{"formula": "InGaZnO4 quenched into the amorphous state at 270 K ps⁻¹", "case": "Zn atom (bonded to 3 O; to 5 O without the defect; 2.27 Å from the defect) at an O vacancy holding one H (charge +1; as H on metal; the missing O was bonded to 1 In and 2 Zn; nearest metals Zn at 1.8 Å, In at 2.2 Å, Zn at 2.3 Å, In at 2.8 Å and Ga at 3.1 Å)", "xc": "LAK on r2SCAN geometries", "remark": "such values missed their lab check; a learned potential made the glass; includes a lasting rearrangement of the glass", "zinc-67 quadrupolar coupling C_Q [MHz]": 49.0}